Calculated properties

- hexagonal Hf6CuAs2 (space group P-62m, no. 189): DFT-HSE06 (remark: doubtful: it includes the strain energy of another functional's geometry) formation energy from the elements -0.6 eV per atom
- tetragonal Pb4SnSSe4 (space group I4/m, no. 87): MS-B86bl (remark: doubtful: it includes the strain energy of another functional's geometry) formation energy from the elements -0.4 eV per atom
- Cu2AlBSe4 (space group I-4): DFT-PBEsol formation energy from the elements -0.4 eV per atom
- trigonal Y9Al3SO2 (space group P-3m1, no. 164): DFT-PBEsol formation energy from the elements -1.2 eV per atom
- monoclinic CdHgZn2Sn4Sb8 (space group C2, no. 5): DFT-HSE06 (remark: doubtful: it includes the strain energy of another functional's geometry) formation energy from the elements -0.1 eV per atom
- HfW3Pd4Si4 (space group Pm): optB86b-vdW (remark: doubtful: it includes the strain energy of another functional's geometry) formation energy from the elements -0.4 eV per atom
- Cs2CdPb (space group Cmcm): MACE-MPA-0 (machine-learned potential) (remark: doubtful: it relaxed to a cell whose proportions differ from the given one's by over 8%) formation energy from the elements -0.1 eV per atom
- triclinic PdFe2Cu2Ni2 (space group P-1, no. 2): MACE-MPA-0 (machine-learned potential) formation energy from the elements 0.0 eV per atom
- hexagonal Zr12AlIn5N6 (space group P-62m, no. 189): DFT-PBEsol formation energy from the elements -1.2 eV per atom
- trigonal CdHgSSe (space group P3m1, no. 156): PBEsol+D3(BJ) formation energy from the elements -0.4 eV per atom
- orthorhombic Sc2Mn2PbSi (space group Imma, no. 74): DFT-HSE06 formation energy from the elements -0.4 eV per atom
- tetragonal MoW2Pt12 (space group I4/m, no. 87): PET-MAD-S 1.6 (machine-learned potential) formation energy from the elements -0.3 eV per atom
- hexagonal Mg12Zn2InGa3 (space group P-6, no. 174): MS2 (remark: doubtful: it includes the strain energy of another functional's geometry) formation energy from the elements -0.1 eV per atom
- hexagonal Zr4C2SbS (space group P-6m2, no. 187): DFT-HSE06 (remark: doubtful: it includes the strain energy of another functional's geometry) formation energy from the elements -1.2 eV per atom
- Cu3AgCd2Ge2Se4Te4 (space group P1): DFT-PBEsol formation energy from the elements -0.2 eV per atom
- monoclinic ordered Ge0.4Si0.6 (space group C2/c, no. 15): PET-MAD-S 1.6 (machine-learned potential) formation energy from the elements 0.0 eV per atom
- tetragonal MoRh2Al (space group P4/mmm, no. 123): vdW-DF-cx (remark: doubtful: it includes the strain energy of another functional's geometry) formation energy from the elements -0.6 eV per atom
- filled skutterudite YFe4P12: DFT-HSE06 formation energy from the elements -0.4 eV per atom
- orthorhombic MnNiCo6B4 (space group Amm2, no. 38): MACE-MPA-0 (machine-learned potential) formation energy from the elements -0.3 eV per atom
- orthorhombic Nb6Mn5Ru (space group Immm, no. 71): DFT-PBEsol formation energy from the elements -0.2 eV per atom
- RbLiCl2 (space group P4/nmm): DFT-HSE06 formation energy from the elements -2.0 eV per atom
- LaYSc2Cu4O8 (space group C2/m): BEEF-vdW (remark: doubtful: it includes the strain energy of another functional's geometry) formation energy from the elements -2.4 eV per atom
- tetragonal ScFe4P2 (space group P42/mnm, no. 136): DFT-r2SCAN (remark: doubtful: it includes the strain energy of another functional's geometry) formation energy from the elements -0.5 eV per atom
- Ti3GaO6 (space group R3): rMS-RPBEl (remark: doubtful: it includes the strain energy of another functional's geometry) formation energy from the elements -2.4 eV per atom
- tetragonal Sc3RhCo2 (space group P4/mmm, no. 123): DFT-HSE06 (remark: doubtful: it includes the strain energy of another functional's geometry) formation energy from the elements -0.7 eV per atom
- Hf3ZrTi2Ge3 (space group Amm2): rVV10 (remark: doubtful: it includes the strain energy of another functional's geometry) formation energy from the elements -0.6 eV per atom
- Sr2Pd2SiGe5 (space group Amm2): MS-PBEl (remark: doubtful: it includes the strain energy of another functional's geometry) formation energy from the elements -0.6 eV per atom
- tetragonal HfIn2 (space group I41/amd, no. 141): MS-B86bl (remark: doubtful: it includes the strain energy of another functional's geometry) formation energy from the elements -0.2 eV per atom
- monoclinic InGeTe3 (space group P21/m, no. 11): SOGGA (remark: doubtful: it includes the strain energy of another functional's geometry) formation energy from the elements -0.1 eV per atom
- tetragonal Ta2AuAl (space group I4/mmm, no. 139): DFT-PBEsol formation energy from the elements -0.3 eV per atom
- hexagonal Y3Ni2AuIn3 (space group P-62m, no. 189): DFT-r2SCAN formation energy from the elements -0.6 eV per atom
- monoclinic KSnFI2 (space group P21/m, no. 11): r2SCAN+rVV10 formation energy from the elements -1.8 eV per atom